First-principles data

We ran ωB97M(2)//PBE0-D3(BJ) on the gas-phase reaction BMe2(OMe) → BHMe2 + HCHO (remark: not checked against measurements) and found that its reaction enthalpy change, ΔH_rxn (298 K) is 230.8 kJ mol⁻¹. We ran PBE0-D3(BJ) on the gas-phase reaction cyclo[C(CH2CH3)CH2CH2CH2CH2CH] → cyclo[C(CH2CH3)CH2CH2CH2CHCH] + H (remark: not checked against measurements) and found that its molar enthalpy of reaction at 298 K is 329.0 kJ mol⁻¹ and its entropy of reaction at 298 K and 1 bar is 122 J/(mol K). When the gas-phase reaction PhMe → cyclo[C(CH2)CHCHCHCHCH] + H is calculated with PBE0-D3(BJ), the molar enthalpy of reaction at 298 K is 360.6 kJ mol⁻¹ and the entropy of reaction at 298 K and 1 bar is 101 J/(mol K). We ran ωB97M-V//ωB97X-D3(BJ) on the protonolysis reaction In(CH3)3(g) + HCOOH(g) → In(HCOO)(CH3)2(g) + CH4(g) and found that its enthalpy change from reactants to products at 298 K is -161.7 kJ mol⁻¹, its ΔG of reaction at 100 °C and 1 bar is -146.6 kJ mol⁻¹, its ΔG of reaction at 200 °C and 1 bar is -142.7 kJ mol⁻¹, its ΔG of reaction at 300 °C and 1 bar is -138.7 kJ mol⁻¹ and its ΔG of reaction at 400 °C and 1 bar is -134.7 kJ mol⁻¹. We ran ωB97M(2)//PBE0-D3(BJ) on the gas-phase reaction NbCl5 + H2 → NbHCl4 + HCl (remark: not checked against measurements) and found that its reaction enthalpy change, ΔH_rxn (298 K) is 95.5 kJ mol⁻¹. When the metathesis reaction AlF3 + SiCl4 → AlClF2 + SiCl3F in the gas phase is calculated with r2SCAN-D4//ωB97X-D3(BJ) (remark: not checked against measurements), the enthalpy change from reactants to products at 298 K is -31.5 kJ mol⁻¹. When the gas-phase reaction MoH2Cp2 + Si(OH)(NH2)3 → MoH(OSi(NH2)3)Cp2 + H2 (second reactant: a molecular model of a silanol on nitride; surface modeled: silicon nitride) is calculated with ωB97M-V//ωB97X-D3(BJ) (remark: not checked against measurements), the enthalpy change from reactants to products at 298 K is 20.7 kJ mol⁻¹, the ΔG of reaction at 100 °C and 1 bar is 46.4 kJ mol⁻¹, the ΔG of reaction at 200 °C and 1 bar is 53.9 kJ mol⁻¹, the ΔG of reaction at 300 °C and 1 bar is 61.3 kJ mol⁻¹ and the ΔG of reaction at 400 °C and 1 bar is 68.6 kJ mol⁻¹. We ran CCSD(T)//ωB97X-D3(BJ) on the insertion reaction RhCl3 + SiH2 → Rh(SiH2Cl)Cl2 in the gas phase (remark: the same calculation in ωB97M-V missed its lab check on transition metals' reaction enthalpies; a ground state's spin is unsure) and found that its enthalpy change from reactants to products at 298 K is -403.1 kJ mol⁻¹. When the gas-phase reaction SiH2(CH3)2 → SiH(CH3)2 + H is calculated with rev-vdW-DF2//PBE0-D3(BJ) (remark: not checked against measurements), the molar enthalpy of reaction at 298 K is 381.5 kJ mol⁻¹. When the gas-phase reaction BH2Et → BH3 + C2H4 is calculated with r2SCAN-D4//PBE0-D3(BJ) (remark: not checked against measurements), the reaction enthalpy change, ΔH_rxn (298 K) is 150.2 kJ mol⁻¹. When the gas-phase reaction WCl5 + Si(OOH)(OSiH3)3 → W(OOSi(OSiH3)3)Cl4 + HCl (second reactant: a molecular model of a hydroperoxide; surface modeled: silica) is calculated with PBE0-D3(BJ)//ωB97X-D3(BJ) (remark: not checked against measurements; the new group bends back onto the metal, which a surface may not allow; strong spin-orbit coupling is left out), the enthalpy change from reactants to products at 298 K is -29.5 kJ mol⁻¹. We ran PBE0-D3(BJ) on the gas-phase reaction SbH2Br → SbH + HBr (remark: not checked against measurements) and found that its reaction enthalpy change, ΔH_rxn (298 K) is 166.5 kJ mol⁻¹ and its entropy of reaction at 298 K and 1 bar is 120 J/(mol K). We ran r2SCAN+rVV10//PBE0-D3(BJ) on the gas-phase reaction Al(N(CH3)2)2Cl → Al(N(CH3)2)2 + Cl (remark: not checked against measurements) and found that its molar enthalpy of reaction at 298 K is 498.9 kJ mol⁻¹. When the gas-phase reaction Al(C2H5)Br2 → AlBr2 + C2H5 is calculated with RPBE//PBE0-D3(BJ) (remark: not checked against measurements), the molar enthalpy of reaction at 298 K is 269.4 kJ mol⁻¹. We ran PBE0-D3(BJ)//ωB97X-D3(BJ) on the protonolysis reaction Rh(CH2CHCH2)3(g) + HI(g) → Rh(CH2CHCH2)2I(g) + CH3CHCH2(g) (remark: the same calculation in ωB97M-V missed its lab check on transition metals' reaction enthalpies) and found that its enthalpy change from reactants to products at 298 K is -85.1 kJ mol⁻¹. When the gas-phase silylation AlCl3 + Si2H6 → Al(SiH3)Cl2 + SiH3Cl is calculated with CCSD(T)//ωB97X-D3(BJ) (remark: not checked against measurements), the enthalpy change from reactants to products at 298 K is 54.1 kJ mol⁻¹. When the gas-phase reaction RuO4 + Si(NH2)(OSiH3)3 → RuO3(NHSi(OSiH3)3)(OH) (second reactant: a molecular model of an amino group on oxide; surface modeled: silicon oxynitride) is calculated with r2SCAN-D4//ωB97X-D3(BJ) (remark: not checked against measurements; a species has a lower, rearranged form), the enthalpy change from reactants to products at 298 K is 84.3 kJ mol⁻¹. We ran PBE0-D3(BJ)//ωB97X-D3(BJ) on the metathesis reaction TaBr5 + Al(CH3)3 → Ta(CH3)Br4 + Al(CH3)2Br in the gas phase (remark: not checked against measurements) and found that its enthalpy change from reactants to products at 298 K is -40.4 kJ mol⁻¹. When the gas-phase reaction CoCp2 + H2 → CoCpH + CpH is calculated with ωB97M-V//PBE0-D3(BJ) (remark: not checked against measurements; unsure, as CCSD(T) disagrees; a ground state's spin is unsure), the reaction enthalpy change, ΔH_rxn (298 K) is 147.2 kJ mol⁻¹, the ΔrG (298 K, 1 bar) is 123 kJ mol⁻¹, the ΔrG (500 K, 1 bar) is 106 kJ mol⁻¹ and the ΔrG (700 K, 1 bar) is 90 kJ mol⁻¹. We ran ωB97M-V//PBE0-D3(BJ) on the gas-phase reaction MoH2(EtCp)2 → MoH(EtCp)2 + H (remark: not checked against measurements) and found that its molar enthalpy of reaction at 298 K is 275.0 kJ mol⁻¹. We ran ωB97M-V//PBE0-D3(BJ) on the gas-phase reaction HfCl3(NiPr2) → HfCl3(NHiPr) + propene (remark: not checked against measurements) and found that its reaction enthalpy change, ΔH_rxn (298 K) is 77.3 kJ mol⁻¹, its ΔrG (298 K, 1 bar) is 19 kJ mol⁻¹, its ΔrG (500 K, 1 bar) is -22 kJ mol⁻¹ and its ΔrG (700 K, 1 bar) is -62 kJ mol⁻¹. We ran PW6B95-D3(BJ)//ωB97X-D3(BJ) on the silyl-transfer reaction Si(OCH3)4 + SiH4 → CH3OSi(OCH3)(SiH3)OCH3 + CH3OH in the gas phase (remark: not checked against measurements) and found that its enthalpy change from reactants to products at 298 K is 131.3 kJ mol⁻¹. We ran PW6B95-D3(BJ)//ωB97X-D3(BJ) on the insertion reaction Ga(CH3)3 + SiF2 → Ga(SiF2CH3)(CH3)2 in the gas phase and found that its enthalpy change from reactants to products at 298 K is -156.7 kJ mol⁻¹. We ran PBE0-D3(BJ)//ωB97X-D3(BJ) on the gas-phase reaction RuCp2 + SiCl(OSiH3)3 → RuCpCl + Si(OSiH3)3(cyclo[CHCHCHCHCH]) (second reactant: a molecular model of a chloride; surface modeled: silica) (remark: not checked against measurements) and found that its enthalpy change from reactants to products at 298 K is 258.2 kJ mol⁻¹.